{"formula": "Zn2SSe", "sg": "Cm", "case": "-0.5% uniaxial deformation along [100]", "xc": "MACE-MPA-0 (machine-learned potential)", "strain energy [meV/atom]": 0.143, "longitudinal stress in uniaxial tension (+) or compression (−) [GPa]": -0.418}
{"formula": "fcc argon", "case": "pressurized to 4.5 GPa", "xc": "HSE06+D3", "remark": "doubtful", "harmonic mean of the directional hole effective masses [m_0]": 1.573}
{"formula": "Cd2GaBiO6", "sg": "R3", "xc": "MACE-MPA-0 (machine-learned potential)", "second-order elastic constant C44 [GPa]": 46.22, "isotropic Poisson ratio (VRH)": 0.337, "longitudinal sound speed in the polycrystalline material [km s⁻¹]": 5.114, "transverse acoustic velocity v_T in polycrystalline form [km s⁻¹]": 2.535, "Θ_D (elastic) [K]": 362.1}
{"formula": "C6HF2N3O6", "sg": "C2", "case": "pressurized to 1.5 GPa", "xc": "TASK", "remark": "doubtful", "harmonic mean of the directional hole effective masses [m_0]": 3.510}
{"formula": "La2CaSiO6", "sg": "R-3", "xc": "r2SCAN", "volume per atom [Å³ per atom]": 12.4}
{"formula": "NiMn2Ge", "sg": "P4/mmm", "xc": "PBEsol", "a-axis length [Å]": 3.597, "lattice constant c [Å]": 3.620, "volumetric mass density [g cm⁻³]": 8.550, "mean NN distance [Å]": 2.544}
{"formula": "Ga3In2N4Sb", "sg": "R3m", "xc": "r2SCAN", "volumetric mass density [g cm⁻³]": 6.171, "mean NN distance [Å]": 2.072, "a-axis length [Å]": 3.327, "lattice constant c [Å]": 51.91, "mean bond length between the N site and its 4 nearest neighbours [Å]": 2.060}
{"formula": "1T-PtS2", "sg": "P-3m1", "case": "+3% biaxial strain in the (10-10) plane", "xc": "LMBJ", "calculated E_g [eV]": 1.16, "measured": "unstrained PtS2 (P-3m1): band gap 0.95 eV (layer-type structure)"}
{"formula": "CoZrSi", "sg": "Pnma", "case": "-3% equibiaxial strain in (100)", "xc": "PET-OMAD-S (machine-learned potential)", "strain energy [meV/atom]": 27.05, "mean in-plane stress σ_∥ (positive = tensile) [GPa]": -10.60}
{"formula": "ZrGeO4 (zirconium germanate)", "sg": "I41/a", "xc": "LDA", "average electron effective mass [m_0]": 0.90}
{"formula": "ScKTe2", "sg": "R-3m", "xc": "LDA", "lowest optical-branch frequency at the BZ center (negative for an imaginary mode) [cm⁻¹]": 96.26}
{"formula": "CsNaZnS2", "sg": "C2/c", "case": "-1.5% uniaxial strain along [100]", "xc": "HSE06", "volume per atom [Å³ per atom]": 26.6}